First-principles data

When FrK2Ga9 (I-4m2) is calculated with r²SCAN, the energy above hull (E$_{hull}$) is 13 meV atom⁻¹, the density ρ is 5.17 g/cm3 and the heat of formation with spin-orbit effects included is -0.199 eV/atom.

We ran r²SCAN on KCrAlH$_{6}$ (P$\bar{6}$m2) and found that its electron eff. mass (ab plane) is 0.38 m_e.

When CuTaS$_{2}$ (P6$_{3}$mc) is calculated with r²SCAN, the mean atomic volume is 16.2 A^3/atom.

We ran r2SCAN+rVV10 on Na$_{2}$PdIBr$_{6}$ (P1) and found that its heat of formation is -0.80 eV/atom.

We ran r2SCAN shifted to the HSE06 gap on YCoB2 (Pnma) and found that its theoretical onset energy in excess of the band gap E$_{g}$ is 0.69 eV, its direct-transition absorption onset at α = 10 × 10⁴ cm⁻¹ is 1.15 eV, its optical absorption coefficient for vertical transitions at a wavelength of 589 nm is 71 per μm and its ideal solar cell efficiency η (thickness L = 0.5 μm, direct absorption) is 2.2 %.

We ran r²SCAN on Sc$_{5}$ZrRu$_{6}$ (Immm) and found that its imaginary part of the dielectric constant due to interband transitions at 0.5 eV is 38, its imaginary part of the dielectric constant due to interband transitions at 0.75 eV is 16, its imaginary part of the dielectric constant due to interband transitions at 1 eV is 5.8, its imaginary part of the dielectric constant due to interband transitions at 1.25 eV is 3.5, its imaginary part of the dielectric constant due to interband transitions at 1.5 eV is 6.7 and its imaginary part of the dielectric constant due to interband transitions at 2 eV is 11.

When CaCoAgP (P4/nmm) is calculated with r²SCAN, the total magnetic moment per atom is 0.00 μ_B/atom.

When the 193Ir Mössbauer parameters of IrAsSe (P2$_{1}$3) is calculated with r²SCAN, the Ir isomer shift δ (vs. Ir metal) is -0.46 mm/s.

We ran r²SCAN on Sc2RuAl (P4/mmm) and found that its average partial charge on scandium by Bader partitioning is 1.45 e, its average partial charge on ruthenium by Bader partitioning is -1.92 e and its average partial charge on aluminum by Bader partitioning is -0.97 e.

When NiMnFeTe$_{3}$ (P2$_{1}$/m) is calculated with HSE06, the theoretical band gap is 0.00 eV.

When Fr$_{2}$RbBr$_{3}$ (P$\bar{3}$m1) is calculated with r2SCAN+rVV10, the energy above hull (E$_{hull}$) is 42 meV atom⁻¹, the density ρ is 4.59 g/cm3 and the heat of formation with spin-orbit effects included is -1.947 eV/atom.

When Cd(NO$_{3}$)$_{2}$·4H$_{2}$O (Fdd2) is calculated with HSE06, the theoretical smallest direct gap is 5.73 eV and the theoretical E$_{g}$^SOC is 5.69 eV.